Compound, Case, Functional, Remark, Result
the product complex of the gas-phase abstraction Ir(Me-amd)(CO)2 + OH → Ir(CH3NC(CH3)NCH2)(CO)2 + H2O, "doublet; Me-amd: N,N'-dimethylacetamidinate", PW6B95-D3(BJ)//ωB97X-D3(BJ), not checked against measurements, 298 K enthalpy referenced to the isolated reactants -152.1 kJ/mol
β-Si3N4, "Al-vacancy pair (Al_Si–V_N), charge -1, Cs symmetry, local vibrational mode: the 2nd highest of 2, mostly of atoms other than the defect's Al, in a phonon gap", HSE06 at r²SCAN's lattice, "its lab check passed, but had no case like this", harmonic frequency ω 825 cm^-1